First-principles data

compound  space group  functional  VRH shear modulus G [GPa]  Young's modulus (Voigt–Reuss–Hill average) [GPa]  Poisson's ratio (Voigt–Reuss–Hill average)  isotropic aggregate V_P [km s⁻¹]  transverse sound velocity v_t of the polycrystalline aggregate [km s⁻¹]  Debye temperature from elastic constants [K]
SrCaCuN  Cmcm  PET-OMat-S (machine-learned potential)  26.19  65.42  0.249  4.468  2.583  306.0